At the DD-r²SCANH with spin-orbit coupling level, rhombohedral Ba2CuO2Cl (space group R-3m) shows an offset of the lowest direct gap above the band gap computed with DD-r²SCANH of 0.00 eV.

According to DD-r²SCANH with spin-orbit coupling, CuCdAlS3 (space group Cm) has an offset of the lowest direct gap above the band gap computed with DD-r²SCANH of 0.00 eV.

According to DD-r²SCANH with spin-orbit coupling, BiO(NO3) (space group Aem2) has an offset of the lowest direct gap above the band gap computed with DD-r²SCANH of 0.34 eV.

At the DD-r²SCANH level, hexagonal K3Si(NO3)F6 (space group P6_3/mmc) shows an offset of the lowest direct gap above the band gap computed with DD-r²SCANH of 0.00 eV.

According to DD-r²SCANH with spin-orbit coupling, monoclinic K8NaAg7Bi8Cl40 (space group C2) has an offset of the lowest direct gap above the band gap computed with DD-r²SCANH of 0.00 eV.

According to DD-r²SCANH with spin-orbit coupling, Hg2Nb2O7 (space group Fd-3m) has an offset of the lowest direct gap above the band gap computed with DD-r²SCANH of 0.61 eV.